Simulation summary

1. monolayer MoS$_{2}$ capped with amorphous Al$_{2}$O$_{3}$, Mo atom (bonded to 5 S at 2.37 to 2.39 Å; 2.4 Å from the defect's centre; 2.9 Å into the monolayer MoS2 from the other interface) at an S vacancy (charge -2; spin moment 2 μB; 1.6 Å into the monolayer MoS2 from the interface) in a stack: PBEsol ΔSCF on HSE06+D3(BJ) geometries (remark: atoms' shifts narrowly missed their lab check; one small model of the interface) Mo 3d binding-energy shift excluding final-state screening, vs. the same atom with no defect -1.44 eV, final-state contribution to the Mo 3d core-level shift relative to the same atom without the defect -0.07 eV